We ran DFT (r2SCAN) on LaAl3C3 (P63/mmc, no. 194) and found that its E_form is -0.3 eV/atom.
When ordered Zr1.5Ti0.5BiAs (P3m1, no. 156) is calculated with DFT-PBEsol, the E_form is -0.8 eV/atom.
We ran DFT-PBEsol on Ag6AsPS8 (Pm, no. 6) and found that its E_form is -0.1 eV/atom.
When TaWMoSi6 (Fmm2) is calculated with vdW-DF-cx (remark: doubtful: it includes the strain energy of another functional's geometry), the E_form is -0.4 eV/atom.
When ordered CuIn0.5Al0.5O2 (C2/m, no. 12) is calculated with DFT (LDA), the E_form is -1.8 eV/atom.
We ran DFT-PBEsol on Cu2ZnGeSeSTe2 (Cm, no. 8) and found that its E_form is -0.2 eV/atom.
When V3S5Se (P3m1, no. 156) is calculated with DFT-PBEsol (remark: doubtful: it includes the strain energy of another functional's geometry), the E_form is -1.0 eV/atom.
When CuGaSn2O6 (R3, no. 146) is calculated with vdW-DF-cx (remark: doubtful: it includes the strain energy of another functional's geometry), the E_form is -1.5 eV/atom.
We ran DFT-PBEsol on RbBeBr2Cl (Cmc21, no. 36) and found that its E_form is -1.6 eV/atom.
We ran rMS-RPBEl on orthorhombic BaNi2P4 and found that its E_form is -0.6 eV/atom.
When ordered Mg0.75Zn0.25O (Pmm2, no. 25) is calculated with DFT-PBEsol, the E_form is -2.4 eV/atom.
We ran r2SCAN+SOC on ordered WAl0.5Ga0.5S4 (Cm, no. 8) and found that its E_form is -0.7 eV/atom.